{"compound": "the aqueous conversion of [Ba(OH)(H2O)7]⁺ (dodecahedral, singlet) to [Ba(OH)(H2O)6]⁺ (pentagonal bipyramidal, singlet)", "system": "balanced by liquid water", "method": "r²SCAN-D4/SMD//B3LYP-D4 with no outer waters", "remark": "not checked against measurements", "standard Gibbs energy difference (products − reactants) at 25 °C [kJ/mol]": 14.0}
{"compound": "aqueous conversion of [Mg(C2H4NO2)(OH)(H2O)3] (octahedral, singlet, ligand bound by 1 amine N and 1 carboxyl O) to [Mg(C2H4NO2)(OH)(H2O)2] (trigonal bipyramidal, singlet, ligand bound by 1 amine N and 1 carboxyl O)", "system": "balanced by liquid water; ligand, in any protonation state: glycinate", "method": "r²SCAN-D4/SMD//B3LYP-D4 with no outer waters", "remark": "not checked against measurements", "standard Gibbs energy difference (products − reactants) at 25 °C [kJ/mol]": 1.6}